formula	system	method	remark	Si 2p3/2 core ionization energy (relative to the vacuum level of the surface with no adsorbate, calibrated using one experimental peak) [eV]	silicon 2p3/2 core-electron binding energy shift (ΔCEBE) from the same level in the substrate [eV]
α-cristobalite SiO2(101) with 4.9 Si-CH3 per nm²	surface Si atom (bonded to 3 O, and to O of the adsorbate; 2.3 Å below the adsorbate-free surface's top heavy atom) beside reacted O2 (turned into CH3O2 (with CH3 from the slab, on Si)), coverage 0.61 per nm²	PBEsol ΔSCF on r²SCAN+rVV10 geometries	its lab check passed, but had no case like this; other products may be lower	107.37	0.15
bare Si(100) p(2×2) surface with tilted dimers	surface Si atom (bonded to 3 Si, and to S of the adsorbate; 0.3 Å below the adsorbate-free surface's top heavy atom) beside reacted SOCl2 (split into OS (on Si) and 2 × Cl (on Si)), coverage 0.85 × 10¹⁴ cm⁻²	PBEsol ΔSCF on r²SCAN+rVV10 geometries	its lab check passed, but had no case like this; other products may be lower	104.70	0.36